Q: What does DFT-PBEsol give for vacancy-compensated Sr-doped Pca2₁ ZrO<sub>2</sub>, Sr on 3.12% of cation sites and vacancies on 1.56% of O sites ((111) film at +2% biaxial strain, one quasi-random Zr31SrO63 cell) (remark: not checked against measurements)?
A: The unit-cell edge length a is 5.310 Å, the b lattice parameter is 5.097 Å and the cell parameter c is 5.125 Å.

Task: estimate the DFT (r2SCAN) result for vacancy-compensated Be-doped Pca2₁ Hf<sub>0.5</sub>Zr<sub>0.5</sub>O<sub>2</sub>, Be on 3.12% of cation sites and vacancies on 1.56% of O sites ((111) film at +2% biaxial strain, one quasi-random Zr16Hf15BeO63 cell) (remark: not checked against measurements).
Answer: unit-cell edge length a 5.301 Å, b lattice parameter 5.098 Å and cell parameter c 5.121 Å

Task: estimate the DFT-PBEsol result for ScCu<sub>2</sub>Si<sub>2</sub> [I4/mmm].
Answer: lattice parameter along the a axis 3.7751 Å and cell parameter along the c axis 9.998 Å

Task: estimate the r²SCAN+rVV10 result for polar orthorhombic (Pca21) Hf0.5Zr0.5O2 with Sn on 12.5% of the cation sites (stress-free, one quasi-random Hf14Zr14Sn4O64 cell) (remark: not checked against measurements).
Answer: unit-cell edge length a 5.263 Å, b lattice parameter 5.032 Å and cell parameter c 5.068 Å